Simulation summary

r2SCAN with spin–orbit coupling predicts that n-type carriers in Ga₂SiSe (space group I-42d) has a Seebeck coefficient at 600 K and a carrier concentration of 1e+18 cm⁻³ of -575 μV/K, a Seebeck coefficient at 600 K and a carrier concentration of 1e+19 cm⁻³ of -379 μV/K, a Seebeck coefficient at 600 K and a carrier concentration of 1e+20 cm⁻³ of -203 μV/K and a Seebeck coefficient at 600 K and a carrier concentration of 1e+21 cm⁻³ of -87 μV/K.